Simulation summary

pristine W(110), tetrakis(dimethylamido)hafnium adsorbed on a full inhibitor layer of butylsilane (bound by SiH3(nBu) → SiC4H11* + ½ H2; 4.7 per nm²), supercell area of 1.48 nm² / r²SCAN+rVV10 (remark: not checked against measurements) / energy change on adsorption of the intact molecule (negative if bound): -0.62 eV
bare Cu(111), reaction Ru(EtCp)(dmpd) → C14H19Ru* + H* (by C-H scission; Ru(EtCp)(dmpd) = (2,4-dimethylpentadienyl)(ethylcyclopentadienyl)ruthenium) at a full inhibitor layer of butanethiol (bound by BuSH → C4H9S* + ½ H2; 6.1 per nm²), 1.48 nm² cell, gas at 10 Pa / transition-state theory on r²SCAN+rVV10 (remark: not checked against measurements; a surface atom is drawn up, over an unknown barrier; from a constrained structure, not a true saddle; includes a rearrangement of the surface; the final products' energy is unknown; the inhibitors move aside, over an unknown barrier; with estimated vibrations) / log10 of the net rate per site in s⁻¹ at 150 °C, for this reaction in the absence of competing ones: -48.6 / log10 of the net rate per site in s⁻¹ at 250 °C, for this reaction in the absence of competing ones: -39.5 / log10 of the net rate per site in s⁻¹ at 350 °C, for this reaction in the absence of competing ones: -33.3
pristine (100) surface of TiN, hydridodimethylaluminium adsorbed on a full inhibitor layer of butanethiol (bound by BuSH → C4H9S* + ½ H2; 5.6 per nm²), supercell area of 1.78 nm² / transition-state theory on optB88-vdW//r²SCAN+rVV10 (remark: not checked against measurements; its electronic state is in doubt; the reference layer relaxed to a lower form; with estimated vibrations) / log10 k_des (k_des in s⁻¹) for desorption of the intact molecule at 150 °C: 12.0 / log10 k_des (k_des in s⁻¹) for desorption of the intact molecule at 250 °C: 12.7
methylated amorphous SiO2 (a model of SiOCH), with 2.8 Si-CH3 and 1.4 OH per nm², reaction [C2H3O2]* + Ru(acac)2(CO)2 → [C2H3O2]Ru(acac)2(CO)* + CO (Ru(acac)2(CO)2 = bis(acetylacetonato)dicarbonylruthenium) at a full inhibitor layer of acetic acid (bound by AcOH + OH* → C2H3O2* + H2O; 0.7 per nm²), 1.45 nm² cell / r²SCAN+rVV10 (remark: one patch of a glass that a learned potential made; the slab may have a lower form) / reacting Ru-O distance at the transition state: 2.13 angstrom / reacting Ru-C distance at the transition state: 2.56 angstrom
pristine Ru(0001), reaction Ru(C6H6)(chd) → Ru(chd)* + C6H6* (Ru(C6H6)(chd) = (benzene)(1,3-cyclohexadiene)ruthenium) at a full inhibitor layer of bis(dimethylamino)dimethylsilane (bound by SiMe2(NMe2)2 → SiC6H17N2* + ½ H2; 1.9 per nm²), supercell area of 1.57 nm² / optB88-vdW//r²SCAN+rVV10 (remark: not checked against measurements; the inhibitors move aside, over an unknown barrier; the top may be a constrained point on the way into the layer) / transition-state energy relative to the separated reactants: 0.33 eV
amorphous HfO2 with 6.7×10¹⁴ OH/cm², reaction O-H* + GaCl3 → O-GaCl2* + HCl at a full inhibitor layer of aniline (bound by aniline + OH* → C6H6N* + H2O; 4.2 per nm²), supercell area 1.19 nm², p_gas = 10 Pa / transition-state theory on rev-vdW-DF2//r²SCAN+rVV10 (remark: not checked against measurements; one patch of a glass that a learned potential made; with estimated vibrations) / common logarithm of the forward reaction rate coefficient (per second, from the adsorbed state) at 250 °C: -2.9
amorphous Si3N4 with F and NH surface densities of 4.3 and 4.3 nm⁻², respectively, bis(ethylcyclopentadienyl)ruthenium adsorbed, supercell area 1.16 nm², p_gas = 10 Pa / transition-state theory on r²SCAN+rVV10 (remark: not checked against measurements; crowded by its periodic images; one patch of a glass that a learned potential made; the slab has a lower form) / log10 of the equilibrium site occupancy (fraction of sites) by the intact molecule at 250 °C, neglecting reactions: -5.9
amorphous MoO3 with 4.1 OH/nm² (model of the native oxide on Mo), reaction [C4H12NSi]* + Ru(tmm)(CO)3 → [C4H12NSi]Ru(tmm)(CO)2* + CO (Ru(tmm)(CO)3 = tricarbonyl(trimethylenemethane)ruthenium) at a full inhibitor layer of bis(dimethylamino)dimethylsilane (bound by SiMe2(NMe2)2 + H* → SiC4H12N* + C2H7N; 2.0 per nm²), less one molecule per cell,, supercell area 1.46 nm², p_gas = 10 Pa / transition-state theory on r²SCAN+rVV10 (remark: not checked against measurements; from a constrained structure, not a true saddle; its electronic state is in doubt; one patch of a glass that a learned potential made; with estimated vibrations) / lg(A/s⁻¹) for the forward reaction of the adsorbed reactant, T = 250 °C: 12.2 / common logarithm of the forward reaction rate coefficient (per second, from the adsorbed state) at 250 °C: -3.3